First-principles data

- Al5As3Se3 (Pm), neutral As vacancy (site 2 of 2), 33-atom cell: LDA (remark: doubtful: the moment doesn't fit the electron count, so bands are partly filled on this k-mesh) total magnetization of the cell 0.719 μ_B, maximum atom-resolved spin moment 0.063 μ_B
- chalcopyrite CuAlS2 (I-42d), Te substituting for Al, 1 in 8: PBEsol (remark: doubtful) total magnetization of the cell 0.311 μ_B, maximum atom-resolved spin moment 0.066 μ_B
- L12 Pt3Sn (Pm-3m), Ru substituting for Sn, 1 in 8: HISS (remark: doubtful) total magnetization of the cell 6.654 μ_B
- Mo$_{2}$Se$_{2}$Te$_{4}$W (P$\bar{6}$m2, No. 187), Bi replacing Te (site 2 of 2), substituted fraction x = 1/16: PBEsol (remark: doubtful: the moment doesn't fit the electron count, so bands are partly filled on this k-mesh) total magnetization of the cell 0.577 μ_B, maximum atom-resolved spin moment 0.125 μ_B
- AlInP$_{2}$ (Pm, No. 6), Pb replacing In (site 3 of 3), substituted fraction x = 1/6: HSE12 (remark: doubtful) total magnetization of the cell 0.000 μ_B, maximum atom-resolved spin moment 0.000 μ_B
- AsGe$_{3}$P$_{2}$ (C2/m, No. 12), In replacing Ge (next to 1 Ge and 3 P), substituted fraction x = 1/18: SCAN+rVV10 (remark: doubtful) total magnetization of the cell 0.500 μ_B, maximum atom-resolved spin moment 0.053 μ_B
- Al$_{2}$Ga$_{6}$P$_{7}$Sb (P1, No. 1), neutral P vacancy (site 5 of 7), calculated in a cell of 32 atoms: PBEsol (remark: doubtful) total magnetization of the cell 0.176 μ_B, maximum atom-resolved spin moment 0.027 μ_B
- K$_{5}$LiSb$_{2}$ (R$\bar{3}$m, No. 166), Cd replacing Li, substituted fraction x = 1/4: BLYP (remark: doubtful) total magnetization of the cell 0.248 μ_B, maximum atom-resolved spin moment 0.013 μ_B
- K2HTiF7 (P21/m), V substituting for Ti, 1 in 4: r²SCAN+D3(BJ) (remark: doubtful: it relaxed to a cell whose proportions differ from the given one's by over 8%) total magnetization of the cell 1 μ_B, maximum atom-resolved spin moment 0.832 μ_B
- AlPSSi, neutral S-on-P antisite defect in a sheet, calculated in a cell of 48 atoms: WC (remark: doubtful: the cell's symmetry or starting geometry may have kept it from a lower structure) total magnetization of the cell 0.500 μ_B, maximum atom-resolved spin moment 0.042 μ_B
- F$_{6}$KOs (R$\bar{3}$, No. 148), neutral F vacancy, calculated in a cell of 24 atoms: r2SCAN total magnetization of the cell 8.001 μ_B, maximum atom-resolved spin moment 2.281 μ_B
- HPbSeBr (C2/m), neutral H interstitial, 24-atom cell: r²SCAN+rVV10 (remark: doubtful) total magnetization of the cell 1 μ_B, maximum atom-resolved spin moment 0.330 μ_B